At the RPBE on r²SCAN geometries level, interstitial Ru (Ru<sub>i</sub>) diffusion in trinickel silicide (Ni<sub>3</sub>Si) (Pm-3m, no. 221) (remark: not checked against measurements) shows an E<sub>int</sub> − E<sub>min</sub>, with E<sub>int</sub> for the true interstitial and E<sub>min</sub> for the lowest-energy form, on a host site of 0.86 eV. At the RPBE//r²SCAN+rVV10 level, the reaction Et* → CH2=CH2* + H* (ligand's decomposition on a metal; following C2H6 → Et* + H) on clean Ta(110) (1.23 nm² slab cell) (remark: not checked against measurements) shows an energy of reaction of -0.42 eV and a best-site reaction energy to the product, among the sites sampled of -0.84 eV.